Calculated properties

Q: What does PBEsol give for the band of the Si-O stretch of OH bonded to Si (mixed with the bend of OH bonded to Si; motion of the slab's own bonds; the lower in wavenumber of 2 such; one mode per cell) at the reacting site after the step Zr-O-H* + HfCl4 → Zr-O-HfCl3* + HCl (earlier: ZrCl4 binds at O-H and loses Cl as HCl, then H2O replaces the grafted group's Cl with OH, releasing HCl (three times)) on α-cristobalite SiO2(101) with 4.9 single silanols per nm² (1.6 nm² cell) (remark: such values missed their lab check in r2SCAN+rVV10; the product may have lower forms)?
A: The harmonic frequency ω is 897 cm⁻¹.